Task: estimate the r2SCAN+U+rVV10 result for Ag$_3$Pd$_2$Mo$_2$Cl$_{13}$ (P$\bar{1}$, #2).
Answer: average volume per atom 23 A^3/atom

Task: estimate the DFT-r2SCAN result for NaTa(BO$_3$)$_2$ (R$\bar{3}$, #148).
Answer: average volume per atom 11 A^3/atom